First-principles data

Task: estimate the PBEsol on HSE06 geometries result for the B_{Si}–H_{i} center in β-silicon nitride in No. 176 (charge -1, spin 1/2, about C1 symmetry, nucleus: Si with 4 N at 1.73 to 1.76 Å, 2.63 Å from the atom with the most spin) (remark: this charge is never the stable one).
Answer: net spin within the atom's Voronoi cell 0.000 electrons

Task: estimate the optB88-vdW//rev-vdW-DF2 result for CH2C(C)CHO adsorbed on the Ru(10-15) surface (remark: the same calculation in rev-vdW-DF2 missed its lab check).
Answer: formation energy relative to CH4(g), H2O(g) and H2(g) 3.22 eV